WSe<sub>3</sub> (tungsten triselenide) [Ama2, no. 40] by DFT-HSE06 => calculated smallest direct gap 1.26 eV
CsCl-type MgRh [Pm-3m] by DFT-r2SCAN => mass per unit volume 7.16 g/cm³, formation energy with respect to competing phases -75 meV atom⁻¹, cohesive energy 4.04 eV per atom, density of states at the Fermi level 0.45 per eV per atom